Calculated properties

Crystal, Space group, Functional, Result
orthorhombic ZnBaO₂, #63, r²SCAN, density ρ 6.29 g cm⁻³; energy relative to competing phases 6 meV atom⁻¹; cohesive energy 4.55 eV atom⁻¹
tetragonal In₂AsP, #115, r²SCAN, Eb (hydrogenic donor) 2.7 meV; effective donor Bohr radius aD 187.0 Å; static relative permittivity εr screening a point charge 14.3